Computed values

With binary-encounter-Bethe (BEB) theory on G0W0 levels//ωB97X-D3(BJ), we obtain for gaseous AlH(OH2) (name: aquahydridoaluminium) (remark: not checked against measurements; a structure keeps a stray imaginary mode) an electron-impact ionization rate coefficient (Maxwellian electrons, kT = 2 eV) of 1.5e-15 m³/s, an electron-impact ionization rate coefficient (Maxwellian electrons, kT = 3 eV) of 6.8e-15 m³/s, an electron-impact ionization rate coefficient (Maxwellian electrons, kT = 5 eV) of 2.6e-14 m³/s and an electron-impact ionization rate coefficient (Maxwellian electrons, kT = 10 eV) of 8.5e-14 m³/s.
Calculations on an O atom (bonded to 1 In and 2 Ga at 1.84 to 2.08 Å) (the higher in coupling of 2 such) in amorphous In-Ga-Zn oxide (In:Ga:Zn = 1:4:1) (defect-free, quenched sample 6) with LAK on r2SCAN geometries (remark: such values missed their lab check; a learned potential made the glass) yield a quadrupole coupling C_Q of ¹⁷O of 6.10 MHz.
With DD-RSH-CAM, we obtain for Mn on Mg's site in MgZnO2 in Pmc21 (an ordered alloy) a distance from the Mn atom to its nearest neighbour, O (charge 0) of 2.04 Å and a displacement of the Mn atom from the lattice site (charge 0) of 0.00 Å.
Calculations on the reaction Rh(C2H4)2(acac)* → Rh(C2H4)2* + acac* on Rh(211) precovered with 7.3 CO per nm² (1.78 nm² cell, acac: acetylacetonate) with harmonic transition-state theory on RPBE//rev-vdW-DF2 (remark: the barrier may be far too high, as the path may not begin at the reactant's lowest pose; a lower path may have been missed; may be too fast, as any rise to the separated fragments isn't counted) yield a log10 of the reaction probability per collision from the gas (300 °C, if the layer doesn't block it) of -33.2.
With rev-vdW-DF2, we obtain for the oxygen atom adsorbed on the Co/Si termination of CoSi₂(110) (the most weakly bound atom of an adsorbed layer of 4.9 O atoms/nm² (4 per cell), with the others left on the surface, most stable site) a vibrational frequency of O in the fixed host (lowest of three modes) of 206 cm⁻¹, a vibrational frequency of O in the fixed host (middle of three modes) of 555 cm⁻¹ and a vibrational frequency of O in the fixed host (highest of three modes) of 568 cm⁻¹.
With LAK on r2SCAN geometries, we obtain for a Ga atom (neighbours O at 1.78, 1.82 and 1.88 Å; H at 1.67 Å; nearest metal Ga at 2.93 Å; 1.67 Å from the defect) at an O vacancy holding one H (charge +1; as H on metal; the missing O was bonded to 2 Ga; nearest metals Ga at 1.8 Å, Ga at 2.0 Å, Ga at 2.7 Å, In at 3.3 Å and In at 3.6 Å) in In-Ga-O in the amorphous phase (In:Ga at. ratio 1:2) (remark: such values missed their lab check; a learned potential made the glass) a quadrupole coupling C_Q of ⁷¹Ga of 26.3 MHz and a field-gradient asymmetry η of 0.86.
Calculations on N diffusion in bulk bcc Ta with PBEsol (remark: the same calculation in r2SCAN missed its lab check) yield a migration barrier of the interstitial N of 1.55 eV.
Calculations on the band of the O-H stretch of weakly hydrogen-bonded OH bonded to Hf and Si (one mode per cell) at the reacting site after the step Si-O-H* + HfCl4 → Si-O-HfCl3* + HCl (earlier: SiCl4 binds at O-H and loses Cl as HCl, then H2O replaces the grafted group's Cl with OH, releasing HCl (three times)) on Q³ α-cristobalite SiO₂(101) surface (4.9 SiOH nm⁻²) (1.6 nm² cell) with rev-vdW-DF2 (remark: not checked against measurements; the product may have lower forms) yield an infrared intensity (per cell, field normal to the surface) of 71 km/mol.
Calculations on gaseous As(CF3)3 (name: tris(trifluoromethyl)arsine) with binary-encounter-Bethe (BEB) theory on G0W0 levels//ωB97X-D3(BJ) (remark: not checked against measurements) yield an electron energy at the peak of the ionization cross section of 112 eV.
With r2SCAN, we obtain for As replacing Ga (As_Ga) in 3C-gallium monophosphide (net spin 0 μB at charge 0 and 1 μB at charge -1) (remark: the carrier changes its orbital on the way; from an extrapolated curve; such barriers missed their lab check, and real ones can be far lower) a classical capture barrier from the configuration-coordinate curves (electron capture at charge 0) of 0.11 eV and a Marcus capture barrier (electron capture at charge 0) of 0.12 eV.
With RPBE//rev-vdW-DF2, we obtain for atomic I adsorbed on Ru(0001) precovered with 1.9 (EtCp) per nm² (1.59 nm² cell) (remark: the same calculation in rev-vdW-DF2 missed its lab check on clean surfaces; the clean surface's cell may differ in width) a change in adsorption energy from the clean surface (positive if weaker) of 0.56 eV.
With r2SCAN, we obtain for a Zn atom (bonded to 3 O; to 4 O without the defect; 1.90 Å from the defect) at an O vacancy (charge 0; the missing O was bonded to 4 Zn; nearest metals Zn at 1.5 Å, Zn at 1.8 Å, Zn at 1.9 Å, Zn at 2.5 Å and Zn at 3.3 Å) in Ga-Zn-O in the amorphous phase (Ga:Zn at. ratio 1:5) (remark: such values missed their lab check; a learned potential made the glass) a quadrupole coupling C_Q of ⁶⁷Zn of -13.7 MHz and a field-gradient asymmetry η of 0.57.